Computed values

α-Al$_{2}$O$_{3}$, $\mathrm{Ir_{Al}}$, spin-polarized, total moment 2 μB at charge state +2 and 1 μB at charge state +1
functional: HSE06 hybrid DFT
remark: such values missed their lab check
ΔE$_{rel}$ at q = +2, initial geometry q = +1: 0.97 eV
dimensionless Huang–Rhys coupling constant S for the defect relaxing in charge state +2 from its charge +1 geometry: 12
ħω_eff, charge state q = +2, along the +2/+1 configuration coordinate: 70 meV
ΔE$_{rel}$ at q = +1, initial geometry q = +2: 1.01 eV
dimensionless Huang–Rhys coupling constant S for the defect relaxing in charge state +1 from its charge +2 geometry: 12
ħω_eff, charge state q = +1, along the +2/+1 configuration coordinate: 70 meV

amorphous InGaZnO4 (cooled at 3 K/ps), Ga atom (neighbours O at 1.82, 1.82 and 1.89 Å; nearest metal In at 2.81 Å; 1.9 Å from the defect) with the most spin in its sphere at an O vacancy holding one H (charge 0; as H on metal; the missing O was bonded to 2 In, 1 Ga and 1 Zn; nearest metals Zn at 1.9 Å, Ga at 1.9 Å, In at 2.0 Å, In at 2.4 Å and Zn at 3.2 Å)
functional: LAK on r²SCAN geometries
remark: a learned potential made the glass; it may ionize in a larger cell; this form is never the stable one in HSE06
integrated s spin density within the atom's PAW sphere: 0.070 electrons
p-electron spin moment of the atom within its PAW sphere: 0.096 electrons
d component of the site-projected spin magnetisation (PAW sphere): 0.014 electrons

diamond (C), $\mathrm{As_{C}}$–$\mathrm{Vac_{C}}$, charge +1, spin 1, about D3d symmetry, nucleus: C with 4 C at 1.51 to 1.56 Å, 1.51 Å from the atom with the most spin, mean of 12 alike
functional: HSE06 hybrid DFT
isotropic HFCC for ¹³C: -2.83 MHz
dipolar ¹³C hyperfine coupling constant T (A∥ = a$_{iso}$ + 2T): 0.99 MHz
local spin population from Voronoi analysis: 0.010 electrons
PAW-sphere s spin population of the atom: -0.001 electrons
atomic p spin population ρ$_{p}$ (PAW sphere): 0.006 electrons

quartz (SiO$_{2}$) (P3$_{2}$21), $\mathrm{Hf_{Si}}$–$\mathrm{H_{i}}$, M$_{tot}$ = 1 μ_B at q = 0, M$_{tot}$ = 0 μ_B at q = -1, metastable state at q = 0
functional: HISS
remark: one charge is never the lowest (negative U)
mass-weighted structural difference ΔQ = (Σ m$_{i}$ ΔR_i²)^½ between charge states 0 and -1: 4.91 amu^½ Å
maximum displacement of any atom between the q = 0 and q = -1 geometries: 1.07 Å

first transition state for cleavage of the Si–O bond in the SiO$_{2}$ cluster model Si(OSiH$_{3}$)$_{2}$(OH)-OSiH$_{3}$ by HF$_{2}$⁻ in aqueous solution, 3 further explicit waters, etchant at 1 mol/L, associative path; at this point: Si-F forms and 2 H transfers
functional: ωB97M-V/SMD//B3LYP-D4
Wiberg index of the scissile Si–O bond to the leaving group: 0.65
IAO partial charge of the central Si: 1.90 e
IAO atomic charge on the departing O atom: -1.03 e
Wiberg index of the developing Si···F bond: 0.18

non-crystalline HfO$_{2}$ with 6.7 surface OH groups per square nanometer, reaction MoO2Cl2 → MoO2Cl* + Cl* at a full inhibitor layer of ethanol (bound by EtOH + OH* → C2H5O* + H2O; 5.9 per nm²), supercell area 1.19 nm², p$_{gas}$ = 10 Pa
functional: transition-state theory on r²SCAN+rVV10
remark: not checked against measurements; one patch of a glass that a learned potential made; the product can fall back, so it assumes a further step that takes 1 s; with estimated vibrations
log10 of net reaction events per site per second at 250 °C, disregarding competing reactions: -17.6
log10 of net reaction events per site per second at 400 °C, disregarding competing reactions: -16.8
log10 of net reaction events per site per second at 550 °C, disregarding competing reactions: -16.2

Sc-doped tetragonal (P42/nmc) HfO$_{2}$ with Sc on 6.25% of cation sites and compensating vacancies on 1.56% of O sites, in-plane lattice fixed to the polar phase's (111) plane at +2% biaxial strain, most stable orientation of this phase, one Hf$_{30}$Sc$_{2}$O$_{63}$ special quasirandom structure
functional: r2SCAN meta-GGA
remark: not checked against measurements; the tetragonal cell is distorted, and is tetragonal only on average
shortest cell edge in the pseudocubic setting: 5.086 Å
intermediate pseudocubic lattice parameter: 5.092 Å
longest pseudocubic axis: 5.218 Å

gaseous In(allyl)Me⁻, singlet, anion of: (allyl)(methyl)indium
functional: ωB97X-D3(BJ)
remark: a structure keeps a stray imaginary mode
zero-point vibrational energy: 2.758 eV

unimolecular decomposition of the isolated AlCl2(PH3) cation to AlCl2 + PH3⁺
functional: ωB97M-V//ωB97X-D3(BJ)
remark: not checked against measurements
fragmentation energy at 0 K: 4.12 eV

an extra Tl atom in amorphous Si3N4, charge +2, Fermi level at mid-gap, mean over cells' lowest sites
functional: HSE06 on r²SCAN geometries
remark: not checked against measurements; a learned potential made the glass; charge or spin leaves the guest in some cells; the guest binds to a flaw of the glass in some cells; the glass settled further in some cells
incorporation energy relative to an isolated Tl atom: 1.44 eV

reaction O2* → 2 O* on Ru(0001) precovered with 1.3 dmbd per nm², 1.59 nm² cell, dmbd: 2,3-dimethylbutadiene
functional: rev-vdW-DF2
remark: this method missed its lab check on clean surfaces' barriers
reverse activation energy relative to the separately adsorbed products: 3.95 eV

clean Co(0001), ordered monolayer of the carboxylic acid C3H6O2 (R-COOH → RCOO* + ½ H2, R = ethyl), molecules packed at 4.76 per nm², 1 to a cell
functional: BEEF-vdW on rev-vdW-DF2 geometries
remark: this kind of calculation missed its lab check; such changes were mostly too negative
work function shift ΔΦ on coating: -1.40 eV

OH/H-terminated Si(100)-(2×1) (one of each per dimer, all OH on the same side of the dimer row), reaction O-H* + SiH2Cl2 → O-SiH2Cl* + HCl (first ligand exchange), periodic cell with a 1.18 nm² cross section
functional: transition-state theory on HSE06-D3(BJ)//r²SCAN+rVV10
remark: r2SCAN+rVV10 missed its lab check on barriers
log10 of the rate constant (s⁻¹) for reaction from the adsorbed state at 300 °C: 7.6
log10 of the rate constant (s⁻¹) for reaction from the adsorbed state at 400 °C: 8.2

a-In-Zn-O (cation ratio In:Zn = 1:2), Zn atom (bonded to 5 O; 3.86 Å from the defect) at an O vacancy holding one H (charge -1; as H on metal; the missing O was bonded to 1 In and 3 Zn; nearest metals In at 1.9 Å, Zn at 1.9 Å, Zn at 2.3 Å, Zn at 2.4 Å and Zn at 3.6 Å)
functional: r2SCAN meta-GGA
remark: not checked against measurements; a learned potential made the glass; it may ionize in a larger cell; metals trap two of the electrons, and in HSE06 such forms are almost never as stable as charge +1; without the cell's charged background, about 0.2 eV higher per unit of positive charge; with the core hole its sign may differ
ΔE$_{B}$(Zn 1s, initial state) with respect to the pristine-film Zn average: -0.48 eV
initial-state ΔBE(Zn 1s) vs. the same atom without the defect: 0.00 eV

gas-phase reaction OsO3 → OsO2 + O
functional: a collision-limit estimate on ωB97M(2)//PBE0-D3(BJ)
remark: not checked against measurements
upper limit of log10 k∞ (k∞ in s⁻¹) at 200 °C: -49.3
upper limit of log10 k∞ (k∞ in s⁻¹) at 300 °C: -37.6
upper limit of log10 k∞ (k∞ in s⁻¹) at 400 °C: -29.3

polar orthorhombic (Pca21) ZrO2 with Yb on 6.25% of the cation sites and compensating vacancies on 1.56% of the O sites, stress-free, one quasi-random Zr30Yb2O63 cell
functional: r²SCAN+rVV10
remark: not checked against measurements
Hill average of the bulk modulus, K$_{H}$: 209 GPa
VRH shear modulus: 101 GPa

transition state (TS) of HfI$_{4}$(g) + SiF(OSiH$_{3}$)$_{3}$(g) → HfFI$_{3}$(g) + SiI(OSiH$_{3}$)$_{3}$(g), singlet path; second reactant: a molecular model of a fluoride; surface modeled: silica
functional: ωB97X-D3(BJ)
remark: another of the model's groups binds in the highest saddle, which may lie too low
r_Si–I (forming bond): 2.73 Å
forming-bond Si-I Mayer BO: 0.60

Ruddlesden-Popper Sr4Ti3O10 with 1 Hf for Ti in 2 formula units, stress-free, space group C2/m, the ideal Ruddlesden-Popper cell's axes a ≤ b
functional: PBEsol on r²SCAN+rVV10 geometries
remark: not checked against measurements
site-averaged aa component of the Hf Born effective charge tensor: 6.40 e
average Hf Born charge Z* parallel to b: 6.40 e
mean Born effective charge Z*$_{cc}$ of Hf: 5.92 e
site-averaged aa component of the O Born effective charge tensor: -3.03 e
average O Born charge Z* parallel to b: -3.03 e
mean Born effective charge Z*$_{cc}$ of O: -2.88 e

the gas-phase silylation TaCl5 + Si2Cl6 → Ta(SiCl3)Cl4 + SiCl4
functional: r²SCAN-D4//ωB97X-D3(BJ)
remark: not checked against measurements
molar reaction enthalpy Δ$_{r}$H at T = 298 K: 39.2 kJ/mol

reaction MoHF$_{4}$(g) + e⁻ → MoHF$_{3}$⁺(g) + F(g) + 2e⁻
functional: PBE0-D3(BJ)//ωB97X-D3(BJ)
remark: not checked against measurements
E$_{th}$ (thermochemical, 0 K): 13.27 eV

Rh (Fm-3m), free-standing (110) slab, 0.94 nm thick,, 7 ML, T = 300 K, I ∥ [001]
functional: RPBE on rescaled r²SCAN geometries
remark: not checked against measurements; functionals differ widely on its moments
ballistic conductance per unit width at E − E$_{F}$ = -0.2 eV: 18.0 G₀/nm
ballistic conductance per unit width at E − E$_{F}$ = -0.1 eV: 19.6 G₀/nm
ballistic conductance per unit width at E − E$_{F}$ = +0.1 eV: 18.4 G₀/nm
ballistic conductance per unit width at E − E$_{F}$ = +0.2 eV: 18.9 G₀/nm

pair of neutral C and S atoms in vacuum, pair potential normalized to the Coulomb repulsion of the bare nuclei, lowest electronic state obtained
functional: scalar-relativistic r²SCAN
remark: not checked against measurements
ratio of the interatomic potential to the unscreened nuclear Coulomb repulsion at 0.8 Å: 0.0374
ratio of the interatomic potential to the unscreened nuclear Coulomb repulsion at 0.9 Å: 0.0229
ratio of the interatomic potential to the unscreened nuclear Coulomb repulsion at 1 Å: 0.0119
ratio of the interatomic potential to the unscreened nuclear Coulomb repulsion at 1.1 Å: 0.00408
ratio of the interatomic potential to the unscreened nuclear Coulomb repulsion at 1.2 Å: -0.00123
ratio of the interatomic potential to the unscreened nuclear Coulomb repulsion at 1.3 Å: -0.00468

4-atom aluminum cluster on the (100) surface of copper, lowest-energy structure lying parallel to the surface
functional: r²SCAN+rVV10
d$_{min}$(Al-Al) in the cluster: 2.66 Å
shortest bond length to surface Cu: 2.42 Å
sum of the Bader charges of the cluster atoms: 3.23 e
net spin magnetisation of the cluster by Hirshfeld partitioning: 0.0 μ_B
E$_{adh}$, frozen free-cluster reference (positive = bound): 9.73 eV

a free-standing (110) film of 6 cation layers cut from tetragonal (P42/nmc) ZrO2, indexed on a 3.6 × 3.6 × 5.2 Å cell, with 3 H2O taken up on each face per 26 Å² cell
functional: HSE06 on r²SCAN+rVV10 geometries
remark: the same calculation in r2SCAN+rVV10 missed its lab check
E$_{surf}$ (mean of both faces, relative to the crystal and free H2O at 0 K): -0.37 J/m2
binding energy per adsorbed H$_{2}$O relative to the pristine film (negative for favorable binding): -1.188 eV

NH$_{2}$/NH-terminated β-Si$_{3}$N$_{4}$(0001) (6.0 NH$_{2}$/nm², 6.0 NH/nm²), etch step (*N)2(*NH)SiF + H2O(g) → (*N)2SiF(OH)···*NH2 (H2O adding across the Si-N back bond (to *NH); biaxially strained by +4%), periodic slab with a lateral area of 1.62 nm²
functional: HSE06-D3(BJ)//r²SCAN+rVV10 with a CCSD(T) cluster correction
remark: not checked against measurements
adsorption energy E$_{ads}$ before reaction (negative = exothermic): -0.39 eV
ΔE$_{rxn}$ from isolated reactants to product: 0.58 eV

Ce-substituted Pca2₁ HfO$_{2}$, 6.25% of cation sites, biaxially strained (0%) (111) film, single Hf$_{30}$Ce$_{2}$O$_{64}$ SQS, coherent polarization reversal by exchange of the polar and nonpolar spacer layers
functional: r²SCAN+rVV10
average anion displacement during polarization switching, measured against the cations: 0.558 Å
path-averaged dynamical charge of the anion: -1.94 e

the gas-phase ion-pair formation e⁻ + InMe2(dmae) → InMe(dmae)⁺ + CH3⁻ + e⁻, dmae: 2-dimethylaminoethoxo
functional: B2GP-PLYP-D3(BJ)//ωB97X-D3(BJ)
remark: not checked against measurements
E$_{th}$ (thermochemical, 0 K): 8.17 eV

cleavage of the SnH–NH$_{2}$ bond in gas-phase SnH(NH$_{2}$)
functional: PBE0-D3(BJ)//ωB97X-D3(BJ)
remark: not checked against measurements
energy required to break the bond at T = 0 K: 3.11 eV

pair of neutral Xe and Ir atoms in vacuum, lowest state found, E(AB) − E(A) − E(B)
functional: scalar-relativistic LDA
remark: not checked against measurements; lacks spin-orbit coupling, which matters here
pair interaction energy at an interatomic distance of 2 Å: 1.771 eV
pair interaction energy at an interatomic distance of 2.2 Å: -0.434 eV
pair interaction energy at an interatomic distance of 2.4 Å: -0.919 eV
pair interaction energy at an interatomic distance of 2.6 Å: -0.725 eV
pair interaction energy at an interatomic distance of 2.8 Å: -0.547 eV

F_O in amorphous In-Zn oxide (In:Zn = 1:1), averaged over sites, E$_{F}$ = CBM, ½F$_{2}$ and ½O$_{2}$ references
functional: r2SCAN meta-GGA
remark: a learned potential made the glass; not checked against measurements; some sites trap no further electrons
formation energy in charge state +1: -1.52 eV

the gas-phase ion-pair formation e⁻ + SiH2(SMe) → SiH(SMe)⁺ + H⁻ + e⁻
functional: B2GP-PLYP-D3(BJ)//ωB97X-D3(BJ)
remark: not checked against measurements
E$_{th}$ (thermochemical, 0 K): 10.09 eV

monoclinic β-Ga$_{2}$O$_{3}$ (C2/m) with 4.17% of the Ga atoms replaced by Zr (1.6×10²¹ cm⁻³), uncharged dopants in a regular array, each next to 6 oxygen atoms, r2SCAN lattice as before doping, mirror-only site symmetry, SOC ignored
functional: LAK on r²SCAN geometries
remark: the same calculation in HSE06 missed its lab check
calculated doped-minus-undoped band gap difference using the host-like band edges: 0.141 eV